formula  symmetry  method  ΔE$_{coh}$ (DMC − DFT) [eV atom⁻¹]
AlCa$_3$Sb$_3$  Pnma  diffusion Monte Carlo on cohesion (with LDA's fixed nodes, against r2SCAN)  -0.16
Mg$_3$SSe$_2$  P$\bar{3}$m1  diffusion Monte Carlo on cohesion (with LDA's fixed nodes, against r2SCAN)  -0.03
CaCl$_{10}$Sr$_4$  I4/m  diffusion Monte Carlo on cohesion (with LDA's fixed nodes, against r2SCAN+rVV10)  -0.15
H$_4$O$_4$P$_2$Sr  C2/c  diffusion Monte Carlo on cohesion (with LDA's fixed nodes, against r2SCAN+rVV10)  -0.04
CaLiO$_4$P  P6$_1$  diffusion Monte Carlo on cohesion (with LDA's fixed nodes, against r2SCAN)  -0.03
Sr2O(CN2)  Pnma  diffusion Monte Carlo on cohesion (with LDA's fixed nodes, against r2SCAN)  -0.10
hexagonal Al$_4$C$_4$Si  -  diffusion Monte Carlo on cohesion (with LDA's fixed nodes, against r2SCAN)  -0.01
Al$_2$S$_2$Se  I4$_1$md  diffusion Monte Carlo on cohesion (with LDA's fixed nodes, against r2SCAN+rVV10)  -0.12
AsSbSe$_3$  P2$_1$/c  diffusion Monte Carlo on cohesion (with LDA's fixed nodes, against r2SCAN+rVV10)  -0.16
Rb2Li2SiO4  P-1  diffusion Monte Carlo on cohesion (with LDA's fixed nodes, against r2SCAN)  0.07
6H-perovskite Ba$_3$MgO$_9$Sb$_2$  -  diffusion Monte Carlo on cohesion (with LDA's fixed nodes, against r2SCAN)  -0.01
AlF$_4$H$_4$N  P4$_2$/mbc  diffusion Monte Carlo on cohesion (with LDA's fixed nodes, against r2SCAN+rVV10)  -0.03